Calculated properties

Crystal; Space group; System; Theory; Result; lab value
trigonal AuInAsBr; P3m1, trigonal; -; PBE+D3(BJ); "crystal density 6.418 g cm⁻³; mean distance to the closest neighbouring atom 2.645 angstrom; a-axis lattice constant 4.345 angstrom; c-axis length 7.382 angstrom; mean bond length between the Br site and its 3 nearest neighbours 2.913 angstrom"; -
IrCoSi4; R-3m; -; PBEsol; "crystal density 7.265 g cm⁻³; mean distance to the closest neighbouring atom 2.314 angstrom; a-axis lattice constant 3.853 angstrom; c-axis length 19.39 angstrom; mean bond length between the Ir site and its 8 nearest neighbours 2.447 angstrom"; -
trigonal TiTaNbC3; P-3m1, trigonal; P-3m1 atomic arrangement with 33% mixed pairs; PBEsol; "crystal density 9.299 g cm⁻³; mean distance to the closest neighbouring atom 2.191 angstrom; a-axis lattice constant 3.114 angstrom; c-axis length 15.21 angstrom"; -
tetragonal scheelite bismuth vanadate; I4_1/a, tetragonal; relaxed from C2/c; PBE; "crystal density 6.838 g cm⁻³; mean distance to the closest neighbouring atom 1.859 angstrom; a-axis lattice constant 5.171 angstrom; c-axis length 11.77 angstrom; shortest Bi nearest-neighbor distance 2.453 angstrom"; "a = 5.147, c = 11.722 Å (tetragonal scheelite type); BiVO4 (pucherite, Pbcn): density = 6.63 g/cm³ (calculated from unit cell, X-ray)"
CuAu-ordered InGaSb2; -; -; PBEsol; "crystal density 5.633 g cm⁻³; mean distance to the closest neighbouring atom 2.706 angstrom; a-axis lattice constant 4.463 angstrom; c-axis length 6.334 angstrom; shortest Ga nearest-neighbor distance 2.675 angstrom"; -
rhombohedral ScGaMgO4; R3m, rhombohedral; -; PBE; "crystal density 4.149 g cm⁻³; mean distance to the closest neighbouring atom 1.991 angstrom; a-axis lattice constant 3.333 angstrom; c-axis length 25.33 angstrom; mean bond length between the Sc site and its 6 nearest neighbours 2.172 angstrom"; -
orthorhombic CoAuSn8; C222, orthorhombic; -; PBEsol; "crystal density 8.642 g cm⁻³; mean distance to the closest neighbouring atom 2.686 angstrom; a-axis lattice constant 6.409 angstrom; lattice parameter b 11.31 angstrom; c-axis length 6.391 angstrom; mean bond length between the Co site and its 8 nearest neighbours 2.669 angstrom"; -
tetragonal cadmium silicon phosphide; I-42d, tetragonal; -; r2SCAN; "crystal density 3.959 g cm⁻³; mean distance to the closest neighbouring atom 2.332 angstrom; a-axis lattice constant 5.695 angstrom; c-axis length 10.47 angstrom; mean bond length between the Si site and its 4 nearest neighbours 2.253 angstrom"; density = 4 g/cm³ (chalcopyrite), a = 5.678, c = 10.423 Å (tetragonal)
trigonal HgCd2S2Se; P3m1, trigonal; -; PBEsol; "crystal density 6.015 g cm⁻³; mean distance to the closest neighbouring atom 2.550 angstrom; a-axis lattice constant 4.198 angstrom; c-axis length 10.28 angstrom; mean bond length between the Cd site and its 4 nearest neighbours 2.578 angstrom"; -
tetragonal NaLiGa2Te4; P-42_1m, tetragonal; -; PBEsol; "crystal density 4.535 g cm⁻³; mean distance to the closest neighbouring atom 2.657 angstrom; a-axis lattice constant 6.710 angstrom"; -
CoCuAl2; P4mm; -; PBE; "crystal density 5.612 g cm⁻³; mean distance to the closest neighbouring atom 2.474 angstrom; a-axis lattice constant 3.163 angstrom; c-axis length 5.219 angstrom; mean bond length between the Co site and its 10 nearest neighbours 2.573 angstrom"; -
Cd2SSe; Pmc21; Pmc21 order with 25% unlike pairs; PBE; "crystal density 5.010 g cm⁻³; mean distance to the closest neighbouring atom 2.608 angstrom; a-axis lattice constant 4.287 angstrom; lattice parameter b 14.88 angstrom; c-axis length 6.982 angstrom"; -
tetragonal Zr2FeBiTe2; P-4m2, tetragonal; -; PBEsol; "crystal density 8.770 g cm⁻³; mean distance to the closest neighbouring atom 2.898 angstrom; a-axis lattice constant 3.938 angstrom; c-axis length 8.577 angstrom; mean bond length between the Fe site and its 8 nearest neighbours 2.881 angstrom"; -
hexagonal In2SeS; P-6m2, hexagonal; -; PBE+D3(BJ); "crystal density 5.094 g cm⁻³; mean distance to the closest neighbouring atom 2.598 angstrom; a-axis lattice constant 3.960 angstrom; c-axis length 16.35 angstrom; mean bond length between the In site and its 4 nearest neighbours 2.647 angstrom"; -
cubic MgHgIn4S8; F-43m, cubic; (110) biaxial strain, ε = +3%; r2SCAN; "crystal density 4.689 g cm⁻³; mean distance to the closest neighbouring atom 2.580 angstrom; smallest first-neighbour distance of magnesium 2.506 angstrom; maximum first-shell bond length around magnesium 2.563 angstrom; strain perpendicular to the (110) plane -2.376 %"; -
tetragonal CaNaO2; P4/mmm, tetragonal; -; PBEsol; "crystal density 2.959 g cm⁻³; mean distance to the closest neighbouring atom 2.359 angstrom; a-axis lattice constant 3.363 angstrom; c-axis length 4.717 angstrom; mean bond length between the Na site and its 4 nearest neighbours 2.368 angstrom"; -